According to transition-state theory on optB88-vdW//r²SCAN+rVV10 (no better than guessing on published processes), the initial uptake of MoO2Cl2 after the inhibitor acetylacetone (enol) (100 Pa; a full layer wherever it stays) on Co(0001) (clean) vs. a-HfO$_{2}$ (6.7 OH nm⁻²) (at 10 Pa precursor) (remark: r2SCAN+rVV10 missed its lab check on sticking probabilities; first steps on ideal surfaces, not a film's selectivity; one patch of a glass that a learned potential made; the limits are for a further step that takes 1 s or no time; this approach missed its lab check on selectivity; uptake on Co(0001) is rough; uptake on HfO2 is rough) has a lower limit of log10 of the uptake rate on Co(0001) over that on HfO2 (250 °C) of -2.6 and a upper limit of log10 of the uptake rate on Co(0001) over that on HfO2 (250 °C) of 3.5.